DFT results

PdPt₅Se₁₂ (C2/m), neutral platinum interstitial (Ptᵢ), 36-atom cell by DFT (LDA) → D(E) averaged from about 0.4 eV below to about 0.4 eV above E_F 0.353 states/eV per atom
Y₃MgBa₃Se₈ (R3̄m), neutral missing yttrium atom (VY), 30-atom cell by r2SCAN+SOC → D(E) averaged from about 0.4 eV below to about 0.4 eV above E_F 0.286 states/eV per atom
AlZnPdBa (R3m), neutral zinc antisite on the aluminum site (ZnAl), 32-atom cell by r2SCAN+SOC → D(E) averaged from about 0.4 eV below to about 0.4 eV above E_F 0.650 states/eV per atom
B2 iron monoaluminide, niobium substitutional on aluminum (NbAl), 1 in 16 by DFT-r2SCAN (remark: doubtful: the cells may be in different spin or electronic states, so their differences needn't come from the stated change) → D(E) averaged from about 0.4 eV below to about 0.4 eV above E_F 0.553 states/eV per atom, near-E_F spin polarization -42.14 %, net spin magnetisation per cell 10.56 μ_B, largest local magnetic moment (spin contribution) 2.018 μ_B
NiZr₅Sb₃ (P6₃/mcm), cobalt substitutional on nickel (CoNi), 25% Co by DFT-HSE06 → D(E) averaged from about 0.4 eV below to about 0.4 eV above E_F 0.484 states/eV per atom
Sn₂RhNiLa (P4/nmm) by r2SCAN+rVV10 → D(E) averaged from about 0.4 eV below to about 0.4 eV above E_F 0.517 states/eV per atom
Y2Ir3Zn (R-3m), Mn substituting for Ir, 1 in 12 by DFT-HSE06 → D(E) averaged from about 0.4 eV below to about 0.4 eV above E_F 0.494 states/eV per atom, near-E_F spin polarization -6.57 %, net spin magnetisation per cell 4.758 μ_B, largest local magnetic moment (spin contribution) 4.155 μ_B
PdAuO2 (P63/mmc), Cu substituting for Au, 1 in 8 by TM → D(E) averaged from about 0.4 eV below to about 0.4 eV above E_F 0.573 states/eV per atom